Computed values

Within HISS, the Cu2CeSi2(1 0 0) surface (I4/mmm) (8.1 Å film) is found to have a calculated band gap of 0.0 eV. When bulk Cu2CeSi2 (I4/mmm) is measured, the band gap is 0 eV (a metal, no gap).

Within HSE06, the (100) surface of BaCdAsF (P4/nmm) (8.8 Å film) is found to have a calculated band gap of 1.6 eV.

Within HSE06+D3, a two-dimensional crystal of ZrHf4Se10 (C2/m) (2 layers) is found to have an ionization energy of 6.1 eV.

Within rVV10, a two-dimensional crystal of NiMnS4 (C2/m) (2 layers) is found to have a net magnetic moment of 0.4 μB/atom.

the Zn2BeSSe2(1 0 0) surface (Imm2) (7.6 Å film) was studied in PBEsol, where its electron affinity equals 3.4 eV.

Within MACE-MPA-0 (machine-learned potential), ZnMg5Be2S8 (C2) is found to have a formation energy of -1.2 eV/atom.

the SnMgSb2(1 1 0) surface (I-42d) (6.9 Å film) was studied in r2SCAN, where its electron affinity equals 4.6 eV.

Within PET-MAD-S 1.6 (machine-learned potential), a neutral Cd vacancy (next to 3 S and 1 Te) in Pb2Cd2S3Te (Pm) (32-atom cell, from the pure elements) is found to have a formation energy of 2.3 eV.

SnGe5 (P6_3mc) was studied in r2SCAN+rVV10, where its calculated gap between filled and empty levels equals 0.000 eV.

Te2BiAsCl2 (Cm) was studied in r2SCAN+D3(BJ), where its mean electron effective mass equals 0.28 m_e.

Aluminum at the silicon position (AlSi) in AgSr2GeSi2 (Fmmm) (1 in 8) was studied in vdW-DF3-opt1 (remark: doubtful: it includes the strain energy of another functional's geometry), where its substitution energy equals 0.4 eV.

Neutral chlorine in an interstitial position (Cl_i) in ZnN6 (P1) (28-atom cell) was studied in PBEsol, where its net spin moment of the cell equals 1 μB and its largest spin moment on one atom equals 0.090 μB.

LaInZnTeSe2 (Pm) was studied in HSE06, where its calculated band gap equals 1.5 eV.

Within HSE06, HAlTeO5 (C2/c) is found to have a formation energy of -1.5 eV/atom.

Within r2SCAN, Ga2CoZr (Cmcm) is found to have a density of states within about 0.2 eV of the Fermi level of 0.467 states/eV per atom.

Within optB88-vdW, silver at the magnesium position (AgMg) in Ta3MgB8 (P6/mmm) (1 in 4) (remark: doubtful: it includes the strain energy of another functional's geometry) is found to have a substitution energy of 2.3 eV.

Within r2SCAN, a neutral missing carbon atom (VC) in TiNbCSn (P-6m2) (32-atom cell) is found to have a mean outward shift of the defect site's first shell of neighbours of -0.004 Å and a largest shift of a host atom of 0.063 Å.

A neutral Ti vacancy in Ti6Al2N (Fm-3m) (36-atom cell) was studied in r2SCAN, where its density of states within about 0.4 eV of the Fermi level equals 0.952 states/eV per atom.

Within rMS-RPBEl, CdZn2STe2 (C222) (remark: doubtful: it includes the strain energy of another functional's geometry) is found to have a formation energy of -0.3 eV/atom.

Within r2SCAN, chromium at the iron position (CrFe) (next to 4 Fe, 2 Pd and 6 Pt) in PdPt4Fe5 (P2/m) (1 in 20) is found to have a density of states within about 0.4 eV of the Fermi level of 0.616 states/eV per atom, a spin polarisation near the Fermi level of -45.27 %, a net spin moment of the cell of 71.82 μB and a largest spin moment on one atom of 3.403 μB.

the Ag2Pd(0 0 1) surface (Pnma) (18.1 Å film) was studied in r2SCAN+SOC, where its density of states within about 0.2 eV of the Fermi level equals 0.308 states/eV per atom.

Cu2HgSiS2Se2 (Fmm2) was studied in r2SCAN+SOC, where its calculated band gap equals 0.5 eV.

A neutral tin antisite on the hafnium site (SnHf) in SnHfS2Te2 (P3m1) (24-atom cell, from the pure elements) was studied in N12 (remark: doubtful: it includes the strain energy of another functional's geometry), where its formation energy equals 2.9 eV.

Within r2SCAN, MoZnN2 (P6_3/mmc) is found to have a lattice constant a of 2.905 Å, a lattice constant c of 10.69 Å, a density of 8.047 g/cm³, a mean distance to the nearest neighbour of 2.130 Å and a shortest distance between two atoms of 2.116 Å.